Computed values

Task: estimate the DFT-LDA result for the PtPdTe$_{4}$(001) surface [P2$_{1}$/c] (13.3 Å film) (remark: doubtful: it includes the strain energy of another functional's geometry).
Answer: surface energy 0.5 J/m2

Q: What does DFT (PBEsol) give for the LiFeP(100) surface [P4/nmm] (3.7 Å film) (remark: doubtful)?
A: The surface energy is 1.8 J/m2.

Task: estimate the DFT-LDA result for the TiMo$_{3}$CN(100) surface [Imm2] (4.3 Å film) (remark: doubtful: it includes the strain energy of another functional's geometry).
Answer: surface energy 2.6 J/m2

Task: estimate the DFT (PBEsol) result for the (0001) surface of Nb2WMo2 [R-3m] (13.8 Å film).
Answer: surface energy 3.6 J/m2

Q: What does DFT (PBEsol) give for the SrCd$_{2}$As$_{2}$(0001) surface [P-3m1] (22.0 Å film)?
A: The surface energy is 0.5 J/m2.

Task: estimate the PET-OMat-S (machine-learned potential) result for the IrWO$_{5}$(010) surface [Amm2] (3.9 Å film).
Answer: surface energy 0.5 J/m2

Q: What does DFT (PBE) give for the HfTiGe$_{2}$Si$_{2}$(100) surface [C2] (6.5 Å film) (remark: doubtful: it includes the strain energy of another functional's geometry)?
A: The surface energy is 1.6 J/m2.

Q: What does DFT (PBE) give for the GaBAs$_{2}$(11-20) surface [P3m1] (9.3 Å film)?
A: The surface energy is 0.2 J/m2.

Q: What does Stillinger-Weber (force field) give for the Hg$_{2}$ZnTe$_{3}$(010) surface [Imm2] (13.7 Å film)?
A: The surface energy is 0.4 J/m2.

Task: estimate the r2SCAN meta-GGA result for the NiNbO$_{4}$(001) surface [P2/c] (9.9 Å film).
Answer: surface energy 1.2 J/m2

Task: estimate the DFT (PBEsol) result for the chalcopyrite MgSiN$_{2}$(110) surface (6.5 Å film).
Answer: surface energy 2.2 J/m2

Task: estimate the PBE+D3(BJ) result for the LaAgOS(100) surface [P4/nmm] (12.3 Å film) (remark: doubtful: it includes the strain energy of another functional's geometry).
Answer: surface energy 1.1 J/m2

Task: estimate the DFT (PBEsol) result for the (001) surface of CsSbO2 [C2/c] (9.4 Å film).
Answer: surface energy 0.3 J/m2

Q: What does DFT (PBEsol) give for the CoCu(11-20) surface [R-3m] (6.1 Å film)?
A: The surface energy is 2.3 J/m2.

Task: estimate the MACE-MPA-0 (machine-learned potential) result for the ordered Ga$_{0.5}$Al$_{0.5}$N(100) surface [Pmn2$_{1}$] (7.9 Å film).
Answer: surface energy 1.8 J/m2

Q: What does DFT-LDA give for the GaAl$_{3}$As$_{3}$Sb(010) surface [Cm] (6.1 Å film)?
A: The surface energy is 0.8 J/m2.

Q: What does PET-MAD-S 1.6 (machine-learned potential) give for the ordered SnS$_{0.5}$Se$_{0.5}$(11-20) surface [R-3m] (6.3 Å film)?
A: The surface energy is 0.5 J/m2.

Task: estimate the PBEsol+D3(BJ) result for the zinc-blende AlAs(110) surface (16.2 Å film) (remark: doubtful: it includes the strain energy of another functional's geometry).
Answer: surface energy 1.1 J/m2

Q: What does PET-MAD-S 1.6 (machine-learned potential) give for the MgCuSn(110) surface [F-43m] (8.8 Å film)?
A: The surface energy is 1.1 J/m2.

Task: estimate the Tersoff (force field) result for the (11-20) surface of CSi3 [R3m] (8.2 Å film).
Answer: surface energy 1.1 J/m2

Q: What does vdW-DF-cx give for the wurtzite GaN(10-10) surface (11.2 Å film) (remark: doubtful: it includes the strain energy of another functional's geometry)?
A: The surface energy is 1.9 J/m2.

Q: What does EAM (force field) give for the TiNiCu(110) surface [I4mm] (8.7 Å film)?
A: The surface energy is 1.6 J/m2.

Q: What does r2SCAN meta-GGA give for the BaFe$_{2}$P$_{2}$O$_{8}$(100) surface [P-1] (4.0 Å film) (remark: doubtful: it includes the strain energy of another functional's geometry)?
A: The surface energy is 0.6 J/m2.

Q: What does PW91 give for the RuNi(10-10) surface [R-3m] (6.1 Å film) (remark: doubtful: it includes the strain energy of another functional's geometry)?
A: The surface energy is 2.6 J/m2.

Task: estimate the r2SCAN meta-GGA result for the (010) surface of Fe3CoPtNi [Amm2] (5.6 Å film) (remark: doubtful: it includes the strain energy of another functional's geometry).
Answer: surface energy 2.4 J/m2

In experiments on SiO2 (quartz, P3121), the mean surface energy is 0.78 J/m² (powder).
Task: estimate the r²SCAN+D3(BJ) result for the (0001) surface of alpha-quartz SiO2 [P3221] (10.9 Å film) (remark: doubtful: it includes the strain energy of another functional's geometry).
Answer: surface energy 2.7 J/m2

Task: estimate the DFT (PBE) result for the In$_{2}$AlP$_{2}$As(11-20) surface [P3m1] (4.2 Å film).
Answer: surface energy 0.5 J/m2

Task: estimate the DFT (PBEsol) result for the MgSnO$_{2}$(010) surface [P2$_{1}$/m] (3.6 Å film).
Answer: surface energy 0.8 J/m2

Q: What does DFT (PBEsol) give for the (001) surface of Fe3Ni2 [Immm] (6.6 Å film)?
A: The surface energy is 2.5 J/m2.

Task: estimate the DFT (PBEsol) result for the BaCoNiAs$_{2}$(100) surface [I-4m2] (8.1 Å film) (remark: doubtful: it includes the strain energy of another functional's geometry).
Answer: surface energy 1.0 J/m2

Q: What does SevenNet-l3i5 (machine-learned potential) give for the (100) surface of MgZnF4 [P-421m] (9.5 Å film)?
A: The surface energy is 0.5 J/m2.

Task: estimate the DFT (PBE) result for the Pd$_{4}$Ni$_{2}$Si$_{3}$(010) surface [Amm2] (5.3 Å film) (remark: doubtful: it includes the strain energy of another functional's geometry).
Answer: surface energy 1.9 J/m2